DFT results

PBEsol predicts that RuZrCa₂O₆ in I4/m has a formation energy of -2.59 eV per atom.
PET-OMat-S (machine-learned potential) predicts that NbTaN₂ in C2 has a formation energy of -1.12 eV per atom.
r²SCAN+rVV10 gives TiSSe in P63mc (remark: doubtful: it includes the strain energy of another functional's geometry) a formation energy of -1.44 eV per atom.
PBE predicts that CuO in P4₂/mmc has a formation energy of -0.54 eV per atom. In experiments on CuO (C2/c), the formation enthalpy is -155 kJ/mol (298 K, rounded value given as exercise data).